Calculated properties

We ran Boltzmann equation in r2SCAN+rVV10, with Cd's mass set to 200.6 on monoclinic Cd₂Hg₂Se₃Te (space group C2, no. 5) (temperature: 300, mass of: Cd, mass: 200.6) and found that its mean lattice thermal conductivity at 300 K by the Boltzmann equation in r2SCAN, with one element's mass changed is 0.51 W/(m K), its lattice thermal conductivity in its best direction at 300 K by the Boltzmann equation in r2SCAN, with one element's mass changed is 0.54 W/(m K), its lattice thermal conductivity in its worst direction at 300 K by the Boltzmann equation in r2SCAN, with one element's mass changed is 0.48 W/(m K), its ratio of the best direction's lattice thermal conductivity to the worst's at 300 K by the Boltzmann equation in r2SCAN, with one element's mass changed is 1.13, its mean lattice thermal conductivity with one isotope of each element at 300 K by the Boltzmann equation in r2SCAN, with one element's mass changed is 0.51 W/(m K) and its mean width of the phonons, as a share of their frequency, at 300 K by the Boltzmann equation in r2SCAN, with one element's mass changed is 6.89 %.